Task: estimate the r²SCAN result for monoclinic K$_{2}$Ti$_{4}$O$_{9}$ (potassium tetratitanate) (C2/m, #12).
Answer: density 3.44 g/cm³, energy above competing phases 0 meV/atom and cohesive energy 6.18 eV/atom